Computed values

Q: What does MACE-MPA-0 (machine-learned potential) give for MgNi2In4 (R-3m)?
A: The volume is 21 Å³ per atom.

Task: estimate the PBEsol result for Ca$_3$N$_8$Nb$_3$Ta (R-3m, #166).
Answer: bulk modulus 185 GPa

Q: What does HSE06 give for Hf$_2$RuTa(1 1 0) surface (P4/mmm, #123) (11.3 Å thin film)?
A: The theoretical band gap is 0.0 eV.

Task: estimate the HSE06 result for PdTe$_5$(1 0 0) surface (P2/m, #10) (5.1 Å thin film).
Answer: ionization potential 5.2 eV

Q: What does PBEsol give for Co$_3$Ir$_4$Ru(1 1 0) surface (P4/mmm, #123) (5.6 Å thin film)?
A: The surface energy is 3.3 J/m².

Q: What does rev-vdW-DF2 give for a neutral C interstitial ($\mathrm{C_{i}}$) in Ag$_2$In (Pnma, #62) (supercell of 24 atoms, under silver-rich conditions) (remark: doubtful: it includes the strain energy of another functional's geometry)?
A: The formation energy is 3.7 eV.

Task: estimate the SCAN result for Ga substituting for Zn ($\mathrm{Ga_{Zn}}$) in AlMg$_6$Zn (C2/m, #12) (1 in every 4 substituted).
Answer: density of states within about 0.4 eV of the Fermi level 0.363 states/eV per atom

Q: What does rev-vdW-DF2 give for Hg$_2$SSe (P2$_1$/m, #11) (remark: doubtful: the cell and its end members may not have kept one structure)?
A: The energy of mixing from HgS and HgSe in the Pnma structure is 3.872 meV/atom.

Q: What does v2-sregTM give for a (110) thin film of CaNbRh$_2$ (≈9-Å-thick layer, indices in the ordered crystal's lattice basis)?
A: The work function is 3.7 eV.

Q: What does r2SCAN+SOC give for AgCuMg(0 0 1) surface (P4/nmm, #129) (10.0 Å thin film)?
A: The density of states within about 0.2 eV of the Fermi level is 0.350 states/eV per atom.

Task: estimate the r2SCAN result for a neutral C self-interstitial ($\mathrm{C_{i}}$) in CScTeY (P6$_3$mc, #186) (32-atom cell, chemical potentials of the pure elements).
Answer: formation energy 0.5 eV

Q: What does r2SCAN+SOC give for rock-salt AsIn(1 1 0) surface (8.0 Å thin film)?
A: The surface energy is 0.5 J/m².
Experimentally, AsIn (F-43m) has a surface energy of 0.43 J/m² (single crystal, (110) face, indentation).

Q: What does SCAN+rVV10 give for Ba$_2$Li$_2$PSb(11-20) surface (P-6m2, #187) (9.4 Å thin film)?
A: The theoretical smallest direct gap is 1.026 eV.

Q: What does MACE-MPA-0+D3(BJ) (machine-learned potential) give for Ga$_5$NbSe$_9$ (P1, #1) (long dopant–dopant distance)?
A: The interaction energy of the pair (negative for attraction) is 0.335 eV.

Q: What does PBEsol give for a (110) thin film of Mo$_3$W$_2$ (t ≈ 9 Å, outermost Mo atoms replaced with Co)?
A: The mean distance to the nearest neighbour is 2.446 Å, the height between the outermost atoms is 6.316 Å and the distance from a replaced site to the nearest atom of the rest of the film is 2.339 Å.

Task: estimate the HSE06 result for Cs$_3$F$_6$Ir(0 1 0) surface (C2/m, #12) (6.4 Å thin film).
Answer: electron affinity 1.1 eV

Q: What does PBEsol give for TiNi8 (I4/mmm)?
A: The volume is 11 Å³ per atom.

Task: estimate the r2SCAN result for HfPd$_4$Pt$_3$(0 1 0) surface (Immm, #71) (8.0 Å thin film).
Answer: work function 4.9 eV

Task: estimate the r2SCAN+D3(BJ) result for F$_8$Ge$_2$V (C2/m, #12).
Answer: largest spin moment on one atom 0.835 μB

Q: What does HSE06 give for HfSi$_2$Ta$_2$Zr(1 0 0) surface (I4mm, #107) (5.7 Å thin film)?
A: The work function is 3.9 eV.

Q: What does PBEsol give for HfZr3Sb2P2 (P3m1)?
A: The density of states within about 0.4 eV of the Fermi level is 0.293 states/eV per atom.

Task: estimate the PBEsol result for Au$_3$In$_2$NiPd$_3$ (Cm, #8).
Answer: longitudinal speed of sound in a polycrystal 3.908 km/s, transverse speed of sound in a polycrystal 1.577 km/s and elastic Debye temperature 211.1 K

Task: estimate the PBEsol result for a (101) film of AuCu8 (about 10 Å thick ({311} on the underlying cubic axes)).
Answer: density of states within about 0.2 eV of the Fermi level 0.330 states/eV per atom

Q: What does MS1 give for the (010) surface of Si3CSn2 (Cm) (7.7 Å film)?
A: The density of states within about 0.2 eV of the Fermi level is 0.459 states/eV per atom.

Task: estimate the r2SCAN+D3(BJ) result for Ag substituting for Ru in Sc4Ru2PdGa (R-3m) (1 in 8).
Answer: density of states within about 0.4 eV of the Fermi level 0.480 states/eV per atom

Q: What does MACE-MPA-0 (machine-learned potential) give for a neutral H interstitial in Cu2MnZrS4 (Fmm2) (32-atom cell, from the pure elements)?
A: The formation energy is 0.6 eV.

Task: estimate the PBEsol+DMFT result for HfNiPdSn (F-43m, #216).
Answer: largest lasting moment of a d shell in the paramagnet 0.052 μB, largest instantaneous moment of a d shell 0.965 μB and mass enhancement of the quasiparticles 1.140

Q: What does MGGAC give for CaGePtSi$_2$(1 0 0) surface (I4mm, #107) (10.7 Å thin film)?
A: The work function is 4.1 eV.

Q: What does PBEsol give for neutral antisite W on the Ru sublattice ($\mathrm{W_{Ru}}$) (site 1 of 4) in Ru$_9$Ta$_2$W (P4/mmm, #123) (periodic cell with 48 atoms)?
A: The density of states within about 0.4 eV of the Fermi level is 1.015 states/eV per atom.

Q: What does r2SCAN give for a neutral Al monovacancy ($\mathrm{V_{Al}}$) (site 1 of 2) in Al$_4$N$_5$Sc (I-4m2, #119) (50-atom cell, chemical potentials of the pure elements)?
A: The formation energy is 9.2 eV.

Q: What does r2SCAN give for Au substituting for Cu ($\mathrm{Au_{Cu}}$) (site 2 of 2) in Cu$_3$Zn (I4/mmm, #139) (1 in every 24 substituted)?
A: The density of states within about 0.4 eV of the Fermi level is 0.264 states/eV per atom.

Task: estimate the r2SCAN+SOC result for B substituting for C (site 2 of 8) in WSi7C8 (Pm) (1 in 16).
Answer: density of states within about 0.4 eV of the Fermi level 0.161 states/eV per atom